First-principles data

HSE06 run on monoclinic hafnium oxide (space group P21/c), yttrium-tungsten pair (Y(Hf)–W(Hf)), charge -1, spin 1, about C1 symmetry, nucleus: Hf with 7 O at 2.04 to 2.23 Å, 3.4 Å from the atom with the most spin (remark: hardly checked against measurements for such a metal; the isotropic part lacks core polarization) finished: principal ¹⁷⁷Hf hyperfine value (smallest in size) = 4.84 MHz, principal ¹⁷⁷Hf hyperfine value (middle in size) = 5.13 MHz, principal ¹⁷⁷Hf hyperfine value (largest in size) = 5.53 MHz